Simulation summary

PET-OMat-S (machine-learned potential) gives W3VC2N2 [R-3m] a V/N of 10.1 A^3/atom.
MS2 predicts that Al3BN2P2 [P-4m2] (remark: doubtful) has a mh* (harmonic average over directions) of 0.458 m₀.
HSE06+D3(BJ) predicts that Ga3Al3TeSe2S3 [P31m] ((0001) biaxial strain, ε = -1%) has a lowest optical phonon frequency at Γ (imaginary shown as negative) of 64.98 cm^-1.
PET-OMat-S+D3(BJ) (machine-learned potential) predicts that GaAsSe4 [P-42c] has an E_form of -0.17 eV per atom.
DFT-r2SCAN predicts that RaBe2As2 [I4/mmm] has a V/N of 20.7 A^3/atom.
EAM (force field) gives PdPt4Ag4 [I4/mmm] a bulk modulus B of 204 GPa.
PET-OMAD-S (machine-learned potential) predicts that ZrTiIr [Imma] has an E_form of -0.71 eV per atom.
DFT-PBEsol predicts that Ba2ZnO2ClBr [I4mm] has a V/N of 20.7 A^3/atom.
DFT (LDA) predicts that Ag2Ga2Te3S [C2] (remark: doubtful: the gap is so narrow that the bands may be inverted) has a mh* (harmonic average over directions) of 0.090 m₀.
DFT-HSE06 predicts that half-Heusler TiPtGe [F-43m] ((110) biaxial strain, ε = -1.5%) has a calculated Eg^dir of 2.503 eV.
PET-OMat-S (machine-learned potential) predicts that V4WRu [Cmmm] (remark: without LO-TO splitting) has a highest-frequency Γ mode without LO–TO splitting of 325 cm^-1.
DFT-PBEsol predicts that NiPt2Rh [P4/mmm] has an average DOS within approximately ±0.4 eV of the Fermi level of 1.455 states/eV per atom, a spin polarisation near the Fermi level of -22.84 %, a largest normal-mode wavenumber at the simulation cell's Brillouin-zone center of 260.1 cm^-1, a maximum atom-resolved spin moment of 0.714 μ_B and a Ni3Rh–Pt3Rh mixing energy (Pm-3m endmembers as reference) of -44.81 meV atom⁻¹.
DFT-r2SCAN gives CaNiF6 [R-3] a lattice parameter along the a axis of 5.031 Å, a lattice parameter c of 13.99 Å, a theoretical density of 3.457 g cm⁻³, an average nearest-neighbor distance of 1.836 Å, a shortest bond length from Ni to its first coordination sphere of 1.773 Å and a longest Ni–X distance (X = first-shell neighbor) of 1.773 Å.
DFT-PBEsol gives CoAuCu [P3m1] ((11-20) biaxial strain, ε = +1%) a lowest optical phonon frequency at Γ (imaginary shown as negative) of 74.84 cm^-1.
AM05 predicts that CaCuAs [P6_3/mmc] has a lowest optical phonon frequency at Γ (imaginary shown as negative) of 84.13 cm^-1.
DFT-PBEsol gives TiMoCu [P4/nmm] a ρ(300 K) of 12.5 μΩ cm.
DFT-HSE06 gives Hg3SSe2 [Cmc2_1] a calculated band gap of 0.15 eV.
DFT-HSE06 gives In2Al5P3Sb4 [R3m] a calculated band gap of 0.47 eV.
SevenNet-l3i5 (machine-learned potential) gives CaYPt2 [C2] a V/N of 22.7 A^3/atom.
DFT-r2SCAN gives Rh2CuAl5 [Pm] a theoretical density of 6.001 g cm⁻³, an average nearest-neighbor distance of 2.551 Å, a lattice parameter along the a axis of 4.427 Å, a b-axis length of 2.902 Å, a lattice parameter c of 8.917 Å and a conventional unit-cell parameter β of 102.5 °.
r2SCAN+D3(BJ) gives BeZn3Te4 [P-4m2] a lowest optical phonon frequency at Γ (imaginary shown as negative) of 50.70 cm^-1, a mean electronic dielectric constant ε∞ of 7.584, a static refractive index n(0) averaged over directions of 2.754 and a ne − no of 0.006.
PET-OMAD-S+D3(BJ) (machine-learned potential) predicts that MgZn4SSe4 [I-4m2] (remark: without LO-TO splitting) has a highest-frequency Γ mode without LO–TO splitting of 354 cm^-1.
DFT-PBEsol predicts that In2Ga2BN5 [R3m] has a V/N of 11.9 A^3/atom.
DFT-HSE06 predicts that Ti2IrSi2 [Immm] has a V/N of 14.6 A^3/atom.
DFT-r2SCAN predicts that Sc2InYN4 [P2/m] has an E_form of -1.52 eV per atom.
PET-MAD-S 1.6+D3(BJ) (machine-learned potential) gives AsSeCl [P3m1] a V/N of 23.7 A^3/atom.
vdW-DF-C09 predicts that BaGa4Si3 [P4/mmm] has an E_form of -0.20 eV per atom.
DFT-r2SCAN predicts that SrCa2NSb [P4/mmm] has a mh* (harmonic average over directions) of 0.216 m₀.
Stillinger-Weber (force field) predicts that ordered Zn0.25Hg0.75S [P-43m] has a ZnS–HgS mixing energy (F-43m endmembers as reference) of 12.43 meV atom⁻¹.
DFT-HSE06 predicts that KCaBN2 [I-4m2] has an E_form of -0.74 eV per atom.
HISS gives HfNi5 [Cmmm] (-3% biaxial strain in the (100) plane) a V/N of 11.4 A^3/atom.
DFT-PBEsol gives ordered In0.5Al0.5N [P3m1] ((11-20) biaxial strain, ε = -0.5%) a V/N of 12.8 A^3/atom.